{"compound": "Ir", "space_group": "Fm-3m", "system": "off-center O_Ir paired with off-center S_Ir, supercell of 108 sites, O and S 5.41 Å apart on sites 4.72 Å apart, no host atom adjacent to both, 3 Ir around O, 4 Ir around S", "method": "r²SCAN", "shortest S-Ir distance [Å]": 2.36, "displacement of S off the lattice site [Å]": 0.60}